r2SCAN meta-GGA run on CaCdZnNAs (space group P21/m) (remark: doubtful: the cell and its end members may not have kept one structure) finished: formation energy referenced to the P21/m phases of Ca2ZnNAs and Cd2ZnNAs = -57.45 meV atom⁻¹